crystal & symmetry & theory & result \\
\hline
Tl2LaBiSe4 & P2/m & r2SCAN+rVV10 & formation energy relative to the convex hull 8 meV per atom; atomization energy per atom 3.85 eV/atom; ρ$_{calc}$ 7.27 g cm⁻³; spin-orbit-corrected formation energy per atom -0.995 eV/atom \\
RbTaSBr$_{4}$ & C2 & r2SCAN+rVV10 & electron effective mass m* 1.40 m_e \\
BaAu$_{4}$Ga$_{2}$Al & R-3m & r2SCAN meta-GGA & average Bader volume per Ba atom 27.5 Å3; average Bader volume per Au atom 25.3 Å3; average Bader volume per Ga atom 17.2 Å3; average Bader volume per Al atom 6.2 Å3 \\
Yb$_{2}$FeSbO$_{7}$ & Imma & r2SCAN+U & EFG tensor eigenvalue V$_{zz}$ for Fe 6.10 ×10²¹ V/m²; asymmetry parameter η of the Fe EFG tensor 0.91; EFG tensor eigenvalue V$_{zz}$ for Sb 13.4 ×10²¹ V/m²; asymmetry parameter η of the Sb EFG tensor 0.38; magnitude of the Sb quadrupole coupling constant 176 MHz; highest nuclear quadrupole resonance frequency of antimony 51.4 MHz \\
LaYIn$_{6}$ & P-6m2 & r2SCAN meta-GGA & In 5s orbital occupancy per atom 1.1; barycentre of the filled part of the In 5s band referenced to the Fermi energy -5.34 eV; In 5p orbital occupancy per atom 1.9; barycentre of the filled part of the In 5p band referenced to the Fermi energy -2.95 eV \\
NaUI$_{4}$Cl$_{2}$ & C2 & r2SCAN+U & atomic volume 40.1 Å³ per atom \\
Ni$_{6}$Cu$_{5}$Ga & Immm & r2SCAN meta-GGA & average Bader volume per Ni atom 11.2 Å3; average Bader volume per Cu atom 10.8 Å3; average Bader volume per Ga atom 11.1 Å3 \\
SrLuCuSe$_{2}$S & Cmcm & r2SCAN meta-GGA & electron effective mass along the a axis 0.32 m_e; effective mass of electrons along the crystallographic b axis 0.66 m_e; electron effective mass along [001] 0.86 m_e \\
dicalcium plumbide & Pnma & r2SCAN meta-GGA & energy separation between the two highest valence bands 0.63 eV \\
Ru(TeO$_{3}$)$_{2}$ & P2$_{1}$/c & r2SCAN meta-GGA & EFG tensor eigenvalue V$_{zz}$ for Ru 18.8 ×10²¹ V/m²; asymmetry parameter η of the Ru EFG tensor 0.07; magnitude of the Ru quadrupole coupling constant 209 MHz; highest nuclear quadrupole resonance frequency of ruthenium 62.5 MHz; EFG tensor eigenvalue V$_{zz}$ for Te -42.4 ×10²¹ V/m²; asymmetry parameter η of the Te EFG tensor 0.08 \\
CoPt5As & P4/mmm & r2SCAN meta-GGA & magnetic moment 0.00 μ_B/atom \\
cubic spinel zinc thioaluminate & - & r2SCAN meta-GGA & bulk modulus K 95 GPa \\
Sc$_{3}$Pt$_{2}$In$_{3}$ & P-62m & r2SCAN meta-GGA & elastic tensor component C$_{11}$ 174 GPa; elastic tensor component C$_{12}$ 81.5 GPa; elastic tensor component C$_{13}$ 75.4 GPa; elastic tensor component C$_{33}$ 125 GPa; elastic tensor component C$_{44}$ 57.0 GPa \\
Y$_{5}$Pt$_{2}$ & C2/c & r2SCAN meta-GGA & Y 4d orbital occupancy per atom 2.0; barycentre of the filled part of the Y 4d band referenced to the Fermi energy -1.73 eV; Pt 5d orbital occupancy per atom 8.9; barycentre of the filled part of the Pt 5d band referenced to the Fermi energy -3.77 eV \\
Cu(BF4)F & C2/c & r2SCAN meta-GGA & bandgap pressure coefficient α$_{P}$ -32.8 meV/GPa; calculated ∂E$_{g}$/∂(ln V) 0.71 eV; calculated change in the smallest direct energy gap per unit volumetric strain 0.75 eV; logarithmic volume derivative of the magnetic moment 0.02; modulus of hydrostatic compression 21.8 GPa \\
In2O(AsO4) & P-1 & r2SCAN meta-GGA & elastic tensor component C$_{45}$ 5.3 GPa; elastic tensor component C$_{46}$ -5.9 GPa; elastic tensor component C$_{56}$ 9.0 GPa \\